Mo(110), with half a layer of O in threefold hollows (2×1), C atom (bonded to H and 2 C) of intact adsorbed hexafluoroacetylacetone (enol), coverage 0.89 per nm² | r2SCAN+rVV10 (remark: at best metastable, as a reacted form is lower) | d(C–H): 1.08 Å | shortest C–C bond: 1.34 Å | longest C-C bond distance: 1.48 Å | height relative to the topmost heavy atom of the surface before adsorption: 2.0 Å
OH-terminated α-cristobalite SiO$_2$(101) bearing 4.9 single Si–OH groups per square nanometer, C atom (in C6H14O3V; bonded to 3 H and C; one of 4 alike) of the adsorbed product of the step O-H* + VO(OiPr)3 → O-VO(OiPr)2* + iPrOH, areal coverage of 0.61 per square nanometer | r2SCAN+rVV10 (remark: the product may have lower forms) | d(C–H): 1.09 Å | r(C-C): 1.51 Å | height relative to the topmost heavy atom of the surface before adsorption: 3.2 Å
(2×2)-O/Ru(0001) (0.25 ML, hcp hollow), C atom (bonded to 3 H and C; one of 2 alike) of intact adsorbed tricarbonyl(2,3-dimethylbutadiene)ruthenium, areal coverage of 0.99 per square nanometer | r2SCAN+rVV10 (remark: at best metastable, as a reacted form is lower) | d(C–H): 1.09 Å | r(C-C): 1.50 Å | height relative to the topmost heavy atom of the surface before adsorption: 3.6 Å
TiN(111) with a complete O monolayer at the would-be N positions and 1/3 ML of H bound to O, C atom (in C4HF5, which has no bond to the surface; bonded to H and 2 C) of reacted hexafluorobutadiene (split into C4HF5 (with H from the slab, with no bond to the surface) and HF (with H from the slab, with no bond to the surface)), areal coverage of 1.08 per square nanometer | r2SCAN+rVV10 (remark: an idealized termination; other products may be lower) | d(C–H): 1.08 Å | shortest C–C bond: 1.33 Å | longest C-C bond distance: 1.43 Å | height relative to the topmost heavy atom of the surface before adsorption: 2.9 Å
hydroxylated monoclinic HfO2(001), with 7.6 bridging OH per nm², C atom (in C9H24HfN3; bonded to 3 H and C; one of 3 alike) of the adsorbed product of the step O-H* + Hf(NEtMe)4 → O-Hf(NEtMe)3* + HNEtMe, coverage 0.95 per nm² | r2SCAN+rVV10 (remark: the product may have lower forms) | d(C–H): 1.09 Å | r(C-C): 1.53 Å | height relative to the topmost heavy atom of the surface before adsorption: 3.8 Å
β-Si3N4(0001) with 6.0 F and 6.0 NH per nm², C atom (in CH3; bonded to 3 H, and to Si of the surface) of reacted AlMe2(OiPr) (split into C4H10AlFO (with F from the slab, on F) and CH3 (on Si)), areal coverage of 0.67 per square nanometer | r2SCAN+rVV10 (remark: other products may be lower) | d(C–H): 1.09 Å | C–Si(surf) bond length: 1.85 Å | height relative to the topmost heavy atom of the surface before adsorption: 0.4 Å
dimerized (100) surface of Si$_{0.5}$Ge$_{0.5}$ with (2×1) periodicity and one hydrogen atom adsorbed on each dimer atom, C atom (in C2H5; bonded to 2 H and C, and to Si of the surface) of reacted ZnEt2 (split into C2H5Zn (on Ge) and C2H5 (on Si)), areal coverage of 0.82 per square nanometer | r2SCAN+rVV10 (remark: one random arrangement of the alloy; other products may be lower) | d(C–H): 1.10 Å | r(C-C): 1.53 Å | C–Si(surf) bond length: 1.89 Å | height relative to the topmost heavy atom of the surface before adsorption: 1.7 Å
hydroxylated hexagonal La$_2$O$_3$(0001) (10.0 OH/nm²), C atom (in C6H16HfN2; bonded to 3 H and C; one of 2 alike) of the adsorbed product of the step O-H* + O-Hf(NEtMe)3* → (O)2Hf(NEtMe)2* + HNEtMe (earlier: Hf(NEtMe)4 binds at O-H and loses NEtMe as HNEtMe), areal coverage of 0.83 per square nanometer | r2SCAN+rVV10 (remark: one of several forms of this termination; the surface is metastable, as it has a lower form; the product may have lower forms) | d(C–H): 1.09 Å | r(C-C): 1.53 Å | height relative to the topmost heavy atom of the surface before adsorption: 2.7 Å
Si(100)-(2×1) with two H atoms per dimer, one at each end, C atom (in C5H5Mg; bonded to H, 2 C and Mg; one of 5 alike) of the adsorbed product of the step Si-H* + MgCp2 → Si-Mg(C5H5)* + CpH, areal coverage of 0.85 per square nanometer | r2SCAN+rVV10 (remark: the product may have lower forms) | d(C–H): 1.08 Å | r(C-C): 1.42 Å | d(C–Mg): 2.30 Å | height relative to the topmost heavy atom of the surface before adsorption: 4.0 Å
clean Ge(100)-p(2×2) with buckled dimers, C atom (bonded to 3 H and C) of intact adsorbed EtSH, areal coverage of 0.78 per square nanometer | r2SCAN+rVV10 | d(C–H): 1.09 Å | r(C-C): 1.51 Å | height relative to the topmost heavy atom of the surface before adsorption: 2.7 Å
bare α-Al2O3(0001), C atom (bonded to 3 H and C; one of 2 alike) of intact adsorbed iPrOH, coverage 0.73 per nm² | r2SCAN+rVV10 | d(C–H): 1.09 Å | r(C-C): 1.51 Å | height relative to the topmost heavy atom of the surface before adsorption: 2.9 Å
gaseous 2,4-dimethyl-1,3-pentadiene (Hdmpd), C atom (bonded to H and 2 C), in the isolated-molecule limit | r2SCAN+rVV10 | d(C–H): 1.09 Å | shortest C–C bond: 1.34 Å | longest C-C bond distance: 1.46 Å
bare Ir(111), C atom (bonded to H and 2 C, and to 2 Ir of the surface; C-C 1.47 to 1.51 Å, C-surface Ir 2.21 to 2.54 Å) of intact adsorbed CoCp2, coverage 0.98 per nm² | r2SCAN+rVV10 (remark: partly dissociated, with a bond stretched by over 18%) | d(C–H): 1.12 Å | height relative to the topmost heavy atom of the surface before adsorption: 2.0 Å
uncovered, distorted (100) face of TaN in its cubic phase, C atom (bonded to 2 H, O and C) of intact adsorbed EtOH, areal coverage of 0.65 per square nanometer | r2SCAN+rVV10 (remark: the thin slab distorts; the surface is metastable, as it has a lower form) | d(C–H): 1.09 Å | d(C–O): 1.45 Å | r(C-C): 1.51 Å | height relative to the topmost heavy atom of the surface before adsorption: 2.5 Å